Compound; Case; Functional; Remark; +1/0 trap level above the valence band edge of 4H-SiC [eV]
hydrogen interstitial near the interface of nitrided SiO2 on polar 4H-SiC surfaces; 1.5 Å into the amorphous SiO2 from interface 1, the Si face, (0001), of 4H-SiC against nitrided SiO2, bonded to 1 C at charge +2, bonded to 1 C at charge -1; r2SCAN; "one site in one model; includes a wider rearrangement of the stack; not converged with the cell's size; the same calculation in HSE06 missed its lab check"; 1.10